When the point defect Ba(Cs) in Cs2LiScCl6 [No. 166] (6c lattice site at (0, 0, 0.13) in reduced coordinates) is calculated with r2SCAN+rVV10 with HSE06 band edges (remark: further charges may be stable), the spectral width of the emission at T = 300 K (h⁺ capture, initial q = 0) is 0.52 eV.
We ran r2SCAN with HSE06 band edges on the point defect Fe(Zn) in ordered ZnSe0.875S0.125 [No. 216] (Wyckoff 16e, x = 0.62, y = 0.62, z = 0.62) and found that its PL FWHM (300 K, electron capture, initial charge +1) is 0.26 eV.
When the point defect Li(Hg) in Mg2HgCdSe4 [No. 121] is calculated with r2SCAN+rVV10 with HSE06 band edges (remark: further charges may be stable), the PL FWHM (300 K, electron capture, initial charge 0) is 0.44 eV.
We ran r2SCAN+rVV10 with HSE06 band edges on V on Ga's site in BaGa2Se4 [Cccm] and found that its PL FWHM (300 K, electron capture, initial charge +1) is 0.33 eV.